Calculated properties

Within rev-vdW-DF2//r2SCAN+rVV10, the reaction AlI* + F* + SiI4(g) → AlI2* + SiFI3(g) at a top Al atom (originally bonded to 2 O and 2 F) on amorphous Al2O3 with 7.2 F per nm² (1.11 nm² cell) (remark: not checked against measurements; a state may be metastable; one patch of a glass that a learned potential made; the surface is metastable, as it has a lower form) is found to have an energy of reaction for ligand uptake of -0.03 eV.
The reaction Al* + F* + Al(CH3)3(g) → Al(CH3)* + AlF(CH3)2(g) at the added Al atom (originally bonded to 5 F) on α-AlF₃(011̄2) with an added AlF₃ monomer (in-plane supercell area: 1.92 nm2) was studied in ωB97M-V//r2SCAN+rVV10 (remark: not checked against measurements), where its energy of reaction for ligand uptake equals -0.34 eV.
The reaction Hf(hfac)2* + F* + Hhfac(g) → Hf(hfac)3* + HF(g) at a top Hf atom (originally bonded to already come out onto the surface, 6.3 Å from its site, and has 6 F) on surface-fluorinated monoclinic HfO₂(1̄11) (F coverage: 18.3 atoms/nm²) (with surface reconstruction, 1.31 nm² surface cell) was studied in rev-vdW-DF2//r2SCAN+rVV10 (remark: not checked against measurements; crowded by its periodic images; the surface has many rebuilt forms, and lower ones may exist; the surface is metastable, as it has a lower form), where its energy of reaction for ligand uptake equals 0.60 eV.
The reaction Ga* + N2H4(g) → Ga(N2H4)* at a top Ga atom (originally bonded to 3 F and 2 O) on fluorinated β-phase Ga₂O₃(010) with 11.6 F per square nanometre (in-plane supercell area: 1.37 nm2) was studied in ωB97M-V//r2SCAN+rVV10 (remark: not checked against measurements; the surface is metastable, as it has a lower form), where its energy of reaction for ligand uptake equals -2.19 eV.
Within ωB97M-V//r2SCAN+rVV10, the reaction Hf* + H(Me2amd)(g) → Hf(Me2amd)* + H* (on O) (Me2amd = N,N'-dimethylacetamidinate) at a top Hf atom (originally bonded to 5 O) on clean surface of amorphous HfO₂ (in-plane supercell area: 1.19 nm2) (remark: not checked against measurements; one patch of a glass that a learned potential made) is found to have an energy of reaction for ligand uptake of -2.80 eV.
Within RPBE//r2SCAN+rVV10, the reaction Zr(acac)3* + F* + Sn(acac)2(g) → Zr(acac)4* + SnF(acac)(g) at a top Zr atom (originally bonded to 6 F) on β-ZrF4(-111) (1.80 nm² cell) (remark: not checked against measurements; a state may be metastable) is found to have an energy of reaction for ligand uptake of 1.70 eV.